Simulation summary

1. Mo(cyclo-CCHCHCHCHCH)(CO)₃* → Mo(CO)₃* + cyclo-CCHCHCHCHCH* on Mo(110): harmonic transition-state theory on rev-vdW-DF2 (remark: this method missed its lab check on barriers) log10 k_fwd (s⁻¹) at 200 °C 7.5, log10 k_fwd (s⁻¹) at 300 °C 8.3, log10 k_fwd (s⁻¹) at 400 °C 8.8, log10 kb (s⁻¹ per site, unit coverages) at 300 °C 5.3
2. the reaction PH2* → PH* + H* on Ru(0001): harmonic transition-state theory on RPBE//rev-vdW-DF2 (remark: the saddle is mainly another motion than the bond's breaking) log10 k_fwd (s⁻¹) at 200 °C 10.0, log10 k_fwd (s⁻¹) at 300 °C 10.5, log10 k_fwd (s⁻¹) at 400 °C 10.8, log10 kb (s⁻¹ per site, unit coverages) at 300 °C 5.4